rev-vdW-DF2 gives the reaction BHF2* → BF2* + H* on Mo(321) (remark: this method missed its lab check) an E_TS − E_IS, with the adsorbed reactant as initial state of 0.21 eV and an E_TS − E(gas-phase reactant) of -0.98 eV.
RPBE//rev-vdW-DF2 gives the H-transfer step from adsorbed CH3NH to the Rh(111) surface, CH3NH* → CH2NH* + H* an E_TS − E_IS, with the adsorbed reactant as initial state of 0.74 eV.